First-principles data

(0001) corundum-type In2O3 surface [No. 167], 4.8 Å thick
functional: PBE+D3
specific surface energy: 1.4 J m-2

(1 0 0) Ni2LuB2C surface [No. 139], 3.5 Å thick
functional: GGA-PBE
specific surface energy: 2.1 J m-2

(0 0 1) AlNi surface [No. 198], 11.6 Å thick
functional: PET-OMat-S (machine-learned potential)
specific surface energy: 1.9 J m-2

(10-10) FeNi surface [No. 166], 5.0 Å thick
functional: GGA-PBE
remark: doubtful: it includes the strain energy of another functional's geometry
specific surface energy: 2.6 J m-2